We ran DFT-r2SCAN on Sc5Al3(110) surface [P4/mmm] (11.0 Å film) and found that its mean nearest-neighbor separation is 2.922 Å, its geometric slab thickness excluding atomic radii is 9.022 Å and its minimum interatomic distance is 2.885 Å.

We ran DFT-r2SCAN on BaNiSi(101) surface [P4/nmm] (11.1 Å film) and found that its mean nearest-neighbor separation is 2.557 Å, its geometric slab thickness excluding atomic radii is 9.833 Å and its minimum interatomic distance is 2.203 Å.